Computed values

compound  symmetry  system  theory  remark  result
monoclinic HfO2  P21/c  C on O's site next to Ca on Hf's site, charge 0, spin 1, on the O site with 3 Hf at a mean 2.08 Å, about C1 symmetry, nucleus: O with 3 Hf at 2.02 to 2.10 Å, 2.67 Å from the atom with the most spin  PBEsol on HSE06 geometries  -  isotropic ¹⁷O hyperfine constant A_iso -9.80 MHz; ¹⁷O anisotropic hfi parameter (A∥ − a)/2 -4.32 MHz; integrated spin magnetization in the atom's Voronoi volume 0.060 electrons
corundum (Al₂O₃)  -  complex formed by carbon substituting for oxygen and gallium substituting for aluminum (CO–GaAl), charge +3, spin 1/2, about C1 symmetry, nucleus: O with 3 Al at 1.82 to 1.96 Å and 1 Ga at 1.91 Å, 2.69 Å from the atom with the most spin  PBEsol on HSE06 geometries  -  isotropic ¹⁷O hyperfine constant A_iso -10.6 MHz; ¹⁷O anisotropic hfi parameter (A∥ − a)/2 -7.03 MHz; ¹⁷O nuclear quadrupole coupling e²Qq/h 2.53 MHz; integrated spin magnetization in the atom's Voronoi volume 0.041 electrons
monoclinic ZrO2  P21/c  N on O's site next to Y on Zr's site, charge -1, spin 1/2, on the O site with 4 Zr at a mean 2.21 Å, about C1 symmetry, nucleus: O with 4 Zr at 2.14 to 2.34 Å, 2.62 Å from the atom with the most spin  HSE06  this charge is never the stable one  isotropic ¹⁷O hyperfine constant A_iso -12.4 MHz; ¹⁷O anisotropic hfi parameter (A∥ − a)/2 -5.21 MHz; ¹⁷O nuclear quadrupole coupling e²Qq/h -0.78 MHz; electric field gradient asymmetry parameter 0.65; integrated spin magnetization in the atom's Voronoi volume 0.029 electrons; atomic s spin population ρs (PAW sphere) 0.002 electrons